{"compound": "TiIrPdCu", "space_group": "F-43m", "system": "(110) surface, 8.5 Å film", "method": "DFT-HSE06", "remark": "doubtful: it includes the strain energy of another functional's geometry", "surface energy [J/m2]": 2.05}
{"compound": "Zn4SSe3", "space_group": "Cm", "method": "DFT-PBEsol", "volume [Å³/atom]": 21.6}
{"compound": "tetragonal Sr-Au-Ga compound Sr4AuGa", "space_group": "P4/mmm, tetragonal", "system": "(110) facet, slab thickness = 10.9 Å", "method": "DFT-r2SCAN", "work function [eV]": 2.62}
{"compound": "cubic manganese hexafluorotitanate", "space_group": "Fm-3m, cubic", "system": "(001) facet, slab thickness = 11.9 Å", "method": "r2SCAN+rVV10", "largest spin moment on one atom [μB]": 4.402}
{"compound": "WRu2Zn", "space_group": "Fm-3m", "method": "DFT-r2SCAN", "lattice constant a [Å]": 6.077, "density [g/cm³]": 13.36, "mean distance to the nearest neighbour [Å]": 2.632, "shortest distance between two atoms [Å]": 2.632}
{"compound": "cubic Hf4Co7Ge6 (hafnium cobalt germanide)", "space_group": "Im-3m, cubic", "method": "MS-B86bl", "density of states within about 0.4 eV of the Fermi level [states/eV per atom]": 0.513}
{"compound": "trigonal Ru-Rh-Pt compound Ru7Rh2Pt5", "space_group": "P3m1, trigonal", "system": "substitutional iron impurity at the rhodium site (next to 3 Pt, 6 Rh and 3 Ru), 16.7% Fe doping", "method": "DFT-r2SCAN", "remark": "doubtful", "net spin moment of the cell [μB]": 2.907}
{"compound": "HfTa5Ir10", "space_group": "P2/m", "method": "DFT-PBEsol", "density of states within about 0.4 eV of the Fermi level [states/eV per atom]": 0.602, "energy of mixing from Hf3Ir5 and Ta3Ir5 in the Pbam structure [meV/atom]": 16.77}
{"compound": "orthorhombic CsTe (cesium telluride)", "space_group": "Pbam, orthorhombic", "system": "substitutional selenium impurity at the tellurium site, 1 out of 16", "method": "DFT-HSE06", "lattice constant a [Å]": 6.279, "lattice constant b [Å]": 11.74, "lattice constant c [Å]": 5.042, "mean distance from the doped site to its nearest neighbour [Å]": 2.592, "change in volume per atom [%]": -0.474}
{"compound": "SrTiIr", "space_group": "P4/nmm", "system": "(100) surface, 10.7 Å film", "method": "PET-OMAD-S (machine-learned potential)", "surface energy [J/m2]": 1.13}
{"compound": "monoclinic Mo-Co-Pt-Al compound Mo3Co2PtAl2", "space_group": "Pm, monoclinic", "system": "neutral vacant aluminum site (12-fold site), 32-atom cell, μi = μi(pure element)", "method": "DFT-HSE06", "remark": "doubtful: it includes the strain energy of another functional's geometry", "formation energy [eV]": -3.14}
{"compound": "tetragonal Ir-Co-Ni compound IrCo5Ni", "space_group": "I4mm, tetragonal", "system": "substitutional gold impurity at the iridium site, 1 out of 5", "method": "r2SCAN+rVV10", "remark": "doubtful: it includes the strain energy of another functional's geometry", "substitution energy [eV]": 0.56}
{"compound": "Cu3Au-type MnPt3", "system": "substitutional palladium impurity at the manganese site, 1 out of 8", "method": "DFT-HSE06", "density of states within about 0.4 eV of the Fermi level [states/eV per atom]": 0.581, "spin polarisation near the Fermi level [%]": -1.27, "net spin moment of the cell [μB]": 35.79, "largest spin moment on one atom [μB]": 4.365}
{"compound": "HfTiIr2Co2Zn2", "space_group": "P-4m2", "system": "neutral Ir vacancy, 32-atom cell, from the pure elements", "method": "MACE-MPA-0 (machine-learned potential)", "formation energy [eV]": 1.79}
{"compound": "tetragonal CsNaTe (cesium sodium telluride)", "space_group": "P4/nmm, tetragonal", "system": "(100) facet, slab thickness = 7.9 Å", "method": "MVS", "electron affinity [eV]": 1.37}
{"compound": "monoclinic Br2Cl4Rb2Zr", "space_group": "C2/m, monoclinic", "method": "PET-OMAD-S+D3(BJ) (machine-learned potential)", "remark": "doubtful; without LO-TO splitting", "highest zone-center phonon frequency [cm-1]": 316}
{"compound": "orthorhombic Mn-Fe-Co compound MnFe3Co", "space_group": "Imm2, orthorhombic", "system": "(100) facet, slab thickness = 4.8 Å", "method": "DFT-HSE06", "remark": "doubtful: the cells may differ in a second way, such as a distortion that only some of them made, so their differences needn't come from the stated change", "density of states within about 0.2 eV of the Fermi level [states/eV per atom]": 0.231, "spin polarisation near the Fermi level [%]": -13.08, "largest spin moment on one atom [μB]": 4.040}
{"compound": "InAl3P2As2", "space_group": "Amm2", "method": "GW (G0W0@r2SCAN)", "calculated widest gap near the Fermi level [eV]": 1.515, "calculated gap between filled and empty levels [eV]": 1.515}
{"compound": "tetragonal BCoNSc", "space_group": "P4/nmm, tetragonal", "method": "DFT-r2SCAN", "volume [Å³/atom]": 9.9}
{"compound": "IrNi2Ge", "space_group": "P4/mmm", "system": "neutral Ge vacancy, 32-atom cell", "method": "PBEsol+DMFT", "largest lasting moment of a d shell in the paramagnet [μB]": 0.193, "largest instantaneous moment of a d shell [μB]": 1.043}
{"compound": "tetragonal BiAlO3 (bismuth aluminum oxide)", "space_group": "P4mm, tetragonal", "system": "substitutional mercury impurity at the aluminum site, 1 out of 8", "method": "SevenNet-l3i5 (machine-learned potential)", "substitution energy [eV]": 8.32}
{"compound": "monoclinic CsLiSe (cesium lithium selenide)", "space_group": "P2_1/m, monoclinic", "method": "DFT-r2SCAN", "calculated band gap [eV]": 2.38}
{"compound": "trigonal GaIn2SSe2", "space_group": "P3m1, trigonal", "system": "substitutional bromine impurity at the selenium site (site 2 of 4), 1 out of 16", "method": "HSE06+D3(BJ)", "remark": "doubtful: it includes the strain energy of another functional's geometry", "substitution energy [eV]": 0.84}
{"compound": "AlB2-type hafnium diboride", "space_group": "P6/mmm, hexagonal", "system": "substitutional titanium impurity at the hafnium site, 1 out of 8", "method": "DFT-HSE06", "density of states within about 0.4 eV of the Fermi level [states/eV per atom]": 0.094}